DFT results

| formula | symmetry | system | functional | remark | configurational energy relative to the ordered R3m structure containing 14% unlike pairs [meV/atom] |
|---|---|---|---|---|---|
| Zn7S4Se3 | R3m | R3m order with 29% unlike pairs | PBE | doubtful: it includes the strain energy of another functional's geometry | -0.499 |